First-principles data

Crystal; Case; Functional; Remark; ²⁷Al isotropic hyperfine coupling constant [MHz]; ²⁷Al dipolar hyperfine coupling b (A∥ = a_iso + 2b) [MHz]
2H-aluminum nitride; osmium on the aluminum site, charge -1, spin 1, about C3v symmetry, nucleus: Al with 4 N at 1.82 to 1.90 Å, 3.14 Å from the atom with the most spin, mean of 6 alike; DD-PBE0 on HSE06 geometries; the isotropic part lacks core polarization; 9.18; -0.72